Calculated properties

DD-PBE0 on HSE06 geometries gives the Cd–Al complex (CdGa–AlGa) in GaN (charge 0, spin 1/2, about Cs symmetry, nucleus: Ga with 4 N at 1.92 to 1.96 Å, 5.16 Å from the atom with the most spin, mean of 2 alike) (remark: the isotropic part lacks core polarization) an isotropic hf interaction constant a of ⁶⁹Ga of -14.3 MHz and a b(⁶⁹Ga) (axial hf term, A∥ = a + 2b) of 2.46 MHz.
r2SCAN on HSE06 geometries predicts that an Ag-for-Ga substitution (AgGa) in monoclinic Ga2O3 (charge +1, spin 1/2, on the Ga site with 6 O at a mean 2.00 Å, about C1 symmetry, nucleus: Ga with 6 O at 1.91 to 2.13 Å, 1.95 Å from the atom with the most spin) (remark: the isotropic part lacks core polarization; in a test radical the isotropic part was over 25% off the all-electron value) has an isotropic hf interaction constant a of ⁶⁹Ga of -43.1 MHz and a b(⁶⁹Ga) (axial hf term, A∥ = a + 2b) of 0.65 MHz.
HSE06 hybrid DFT predicts that S on As's site next to a vacancy of Ga in zinc-blende GaAs in F-43m (charge -1, spin 1/2, about Cs symmetry, nucleus: Ga with 4 As at 2.43 to 2.48 Å, 2.43 Å from the atom with the most spin, mean of 2 alike) (remark: rough, as it's sensitive to the k-mesh; the isotropic part lacks core polarization) has an isotropic hf interaction constant a of ⁶⁹Ga of -34.7 MHz and a b(⁶⁹Ga) (axial hf term, A∥ = a + 2b) of 2.26 MHz.